First-principles data

(CH3)2NNH2 adsorbed on Mo(110) precovered with 1.1 PhMe per nm², 1.75 nm² surface supercell
functional: rev-vdW-DF2
d_min(N–Mo), adsorbate N to surface Mo: 2.30 Å
r(C–N) within the adsorbate: 1.48 Å
N–N bond distance in the adsorbate: 1.48 Å